r²SCAN predicts that NASICON-type sodium zirconium arsenate has a bulk over shear modulus of 2.01, a longitudinal sound speed of 6.12 km/s, a transverse sound speed of 3.35 km/s, a mean sound speed of 3.74 km/s, a Debye temperature of 444 K and a minimum lattice thermal conductivity of 1.1 W/(m K).
r²SCAN gives the Pd-Cu-In compound Pd4CuIn (No. 12) a states at the Fermi level of 0.36 per eV per atom.
r2SCAN+rVV10 gives ZrSnSe3 (zirconium tin selenide) (No. 12) an energy above hull of 84 meV/atom, a cohesive energy of 4.56 eV/atom, a density of 5.12 g/cm³ and a formation energy with spin-orbit coupling of -1.047 eV/atom.
r²SCAN predicts that HfNb3Sn2C2 (hafnium niobium tin carbide) (No. 156) has an interband ε2 (0.5 eV) of 56, an interband ε2 (0.75 eV) of 45, an interband ε2 (1 eV) of 38, an interband ε2 (1.25 eV) of 26, an interband ε2 (1.5 eV) of 20 and an interband ε2 (2 eV) of 16.
r2SCAN shifted to the HSE06 gap gives Nb2Rh2GaSb (niobium rhodium gallium antimonide) (No. 122) a refractive index at long wavelengths of 4.43, an electronic permittivity of 19.6, a refractive index at 589 nm of 6.18, a birefringence at long wavelengths of 0.000, a birefringence at 589 nm of 0.227 and an onset of direct absorption at 1 per μm of 1.25 eV.
r²SCAN predicts that Sc3Zr2 (C2/c) has a magnetic moment of 0.00 μB per atom.
r²SCAN predicts that LiCu3MnSe4 (P-43m) has a magnetic moment of 0.33 μB per atom.
r2SCAN + SOC predicts that K3Th2NpN6 (C2/m) has a valence spin splitting of 0.00 meV, a valence spin splitting coefficient α of 0.00 eV Å, a conduction spin splitting of 0.00 meV and a conduction spin splitting coefficient α of 0.00 eV Å.
r2SCAN+rVV10 gives CoTeSe2 (No. 11) a formation energy of -0.15 eV per atom.
r2SCAN+U predicts that Na3Li3Ti2F12 (sodium lithium titanium fluoride) (No. 2) has a mean Bader charge (Na) of 0.91 e, a mean Bader charge (Li) of 0.91 e, a mean Bader charge (Ti) of 2.20 e and a mean Bader charge (F) of -0.82 e.
r2SCAN+U gives TlVF4 (P21/m) a hole mass (along c) of 17 m_e and a hole mass (along b) of 38 m_e.
r²SCAN gives Sc4SnSiN (No. 63) a states at the Fermi level per eV per atom of its element (Sc 3d) of 1.16, a states at the Fermi level per eV per atom of its element (Sn 5s) of 0.009, a states at the Fermi level per eV per atom of its element (Sn 5p) of 0.11, a states at the Fermi level per eV per atom of its element (Si 3p) of 0.12 and a states at the Fermi level per eV per atom of its element (N 2p) of 0.050.
r²SCAN predicts that PbMg(SO4)2 (No. 12) has an electron density of states mass of 2.3 m_e, an effective density of conduction states at 300 K of 8.8e+19 per cm³, a distance to the next conduction band of 0.68 eV, a hole mass of 3.0 m_e, a hole density of states mass of 7.2 m_e and an effective density of valence states at 300 K of 4.8e+20 per cm³.
r2SCAN+U+rVV10 gives C6H12K2MnN8O16 (P-1) a gap slope with pressure of -128 meV/GPa, a theoretical gap slope with log volume of 3.35 eV, a theoretical least direct gap slope with log volume of 3.29 eV, a log moment slope with log volume of -0.01 and a hydrostatic bulk modulus of 26.2 GPa.
HSE06 gives RbTlPtF6 (rubidium thallium platinum fluoride) (No. 149) a theoretical least direct gap of 4.15 eV, a theoretical band gap with spin-orbit coupling of 4.04 eV and a theoretical least direct gap with spin-orbit coupling of 4.13 eV.
r2SCAN+U+rVV10 predicts that TlMnSn2Cl8 (P-1) has a volume of 26.7 Å³ per atom.
r²SCAN predicts that the Zr-Au-Al compound Zr2AuAl2 (No. 127) has a states at Fermi level with spin-orbit coupling of 0.27 per eV per atom.
r2SCAN+U predicts that AuIn2PuO8 (gold indium plutonium oxide) (No. 12) has a formation energy of -1.64 eV per atom.
r²SCAN gives ThCr2Si2-type BaPd2As2 an interband ε2 (3 eV) of 5.4 and an interband ε2 (5 eV) of 6.6.
r²SCAN predicts that the Ca-La-Ga compound CaLa3Ga4 (No. 123) has an interband ε2 (0.5 eV) of 22, an interband ε2 (0.75 eV) of 23, an interband ε2 (1 eV) of 30, an interband ε2 (1.25 eV) of 40, an interband ε2 (1.5 eV) of 35 and an interband ε2 (2 eV) of 30.
r²SCAN predicts that the Ti-Rh compound TiRh2 (No. 65) has an interband ε2 (3 eV) of 31 and an interband ε2 (5 eV) of 8.3.
r²SCAN gives La3Tc2O10 (lanthanum technetium oxide) (No. 12) a distance to the next valence band of its spin of 0.67 eV.
r²SCAN gives YbZrSi2O7 (No. 5) a nearest neighbours (Si–O) of 1.62 Å, a nearest neighbours (Zr–O) of 2.09 Å and a nearest neighbours (Yb–O) of 2.28 Å.
r²SCAN predicts that the Sc-Ir-In compound ScIrIn (No. 189) has a formation energy of -0.73 eV per atom.
r²SCAN gives the Sc-Hf-Pt compound ScHfPt2 (No. 63) a quadrupole coupling size (Hf) of 344 MHz and a highest NQR line (Hf) of 72.9 MHz.
r2SCAN+U gives CaYMo2O6 (calcium yttrium molybdenum oxide) (No. 6) a magnetic moment of 0.00 μB per atom.
r2SCAN+rVV10 gives Bi3SBr7 (P3m1) a theoretical least direct gap of 2.71 eV and a theoretical band gap with spin-orbit coupling of 1.79 eV.
r²SCAN predicts that Pd5InSi (palladium indium silicide) (No. 123) has a field gradient Vzz (In) of -1.08 ×10²¹ V/m², a field gradient's asymmetry (In) of 0.00, a quadrupole coupling size (In) of 20.2 MHz, a highest NQR line (In) of 3.36 MHz, a field gradient Vzz (Si) of -0.24 ×10²¹ V/m² and a field gradient's asymmetry (Si) of 0.00.
r²SCAN predicts that the Sr-Ir-Al compound SrIrAl9 (No. 194) has a formation energy of -0.39 eV per atom.
r2SCAN+rVV10 predicts that Bi(NO3)(SeO3) (No. 15) has a hole density of states mass of 4.3 m_e, an effective density of valence states at 300 K of 2.2e+20 per cm³ and a distance to the next valence band of 0.00 eV.
r2SCAN+rVV10 predicts that platinum ditelluride (No. 166) has a shear modulus of 19.2 GPa, a Young's modulus of 49.6 GPa, a Poisson ratio of 0.29, a density of 9.19 g/cm³, a hydrostatic bulk modulus of 32.5 GPa and a universal anisotropy index of 4.2. Experiment gives PtTe2 (CdI2 type, P-3m1) a density of 9.8 g/cm³ (single crystal, slightly Pt-deficient, trace S, hydrostatic weighing).
r2SCAN+rVV10 predicts that NpSnBr5 (neptunium tin bromide) (No. 11) has an electron effective mass of 34.00 electron masses.